Computed values

At the r2SCAN level, LaTi6O12 (C2/m) shows a D_calc of 4.71 g/cc, an energy relative to competing phases of 55 meV atom⁻¹, an energy of cohesion of 6.79 eV per atom and a density of states at the Fermi level of 0.24 per eV per atom.

At the r2SCAN+U level, alpha-MnF4 shows a D_calc of 3.61 g/cc and an energy relative to competing phases of -104 meV atom⁻¹.